DFT results

## amorphous In-Ga-Zn oxide (In:Ga:Zn = 2:3:1), O atom (of a hydroxyl; neighbours Zn at 2.18 Å (which has 6 O), In at 2.20 Å (3 O), In at 2.28 Å (6 O); H at 1.001 Å; 1.0 Å from the defect) at interstitial H (charge -1; as a hydroxyl; nearest metals Zn at 2.2 Å, In at 2.4 Å, In at 2.6 Å, In at 2.8 Å and Ga at 3.3 Å)
LAK on r2SCAN geometries results
remark: such values missed their lab check; a learned potential made the glass; metals trap two of the electrons, and in HSE06 such forms are almost never as stable as charge +1
C_Q(¹⁷O): -4.42 MHz
electric-field-gradient (EFG) asymmetry η: 0.61

## amorphous gallium-zinc oxide (1:1 Ga:Zn), O atom (bonded to 3 Ga and 1 Zn; 3.43 Å from the defect) at interstitial H (charge +1; as a hydroxyl; nearest metals Ga at 2.4 Å, Ga at 2.4 Å, Zn at 2.5 Å, Zn at 2.6 Å and Zn at 2.9 Å)
LAK on r2SCAN geometries results
remark: such values missed their lab check; a learned potential made the glass; the sign means little, as η is near 1
C_Q(¹⁷O): 2.97 MHz

## amorphous In-Ga-Zn oxide (In:Ga:Zn = 1:3:2), O atom (bonded to 3 Ga and 1 Zn; 3.67 Å from the defect) at interstitial H (charge +1; as a hydroxyl; nearest metals Ga at 2.5 Å, Ga at 2.5 Å, Ga at 3.3 Å, Zn at 3.4 Å and Ga at 3.5 Å)
LAK on r2SCAN geometries results
remark: such values missed their lab check; a learned potential made the glass
C_Q(¹⁷O): 3.55 MHz

## amorphous indium-gallium oxide (2:1 In:Ga), O atom (bonded to 4 In; 3.27 Å from the defect) at two interstitial H from a split H2 (charge 0; as one H on metal and a hydroxyl; the metals nearest to either H are In at 1.8 Å, Ga at 2.6 Å, In at 2.7 Å, In at 2.7 Å and In at 2.8 Å)
LAK on r2SCAN geometries results
remark: such values missed their lab check; a learned potential made the glass
C_Q(¹⁷O): 2.85 MHz